At the r²SCAN level, Si3Ge (P-4m2) with V on 6.25% of the Ge sites (7.5×10²⁰ cm⁻³) (ordered alloy, periodic array of neutral dopants, at the undoped r2SCAN lattice, no spin-orbit coupling) (remark: not checked against measurements) shows a computed first moment of the majority-spin V d-derived in-gap band, measured from the VBM of 0.26 eV, a computed Ed,min − EV for the majority-spin V d level in the gap of 0.11 eV, a computed top of the majority-spin V d level in the gap above the valence band edge of 0.37 eV, an occupation of the majority-spin V d level in the band gap of 2.0 % and a percentage of the majority-spin V d level in the gap residing on V of 81 %.